Computed values

## PaPt3 (P63/mmc)
r²SCAN results
CIELAB lightness L*: 74
CIELAB a*: 3
CIELAB yellow-blue coordinate b*: -2
C* (CIELAB color): 4

## Rb4AgZn3F12 (Im-3m)
r²SCAN results
interband imaginary permittivity ε″ at 3 eV: 0.11
interband imaginary permittivity ε″ at 5 eV: 0.03

## Ni2Bi3 (R-3c)
r²SCAN results
shortest Ni–Bi bond length: 2.65 angstrom

## MgPd5Si2 (Immm)
r²SCAN results
bandwidth of hyperbolic dispersion: 0.00 eV
average imaginary part of the interband relative permittivity (800–2500 nm): 38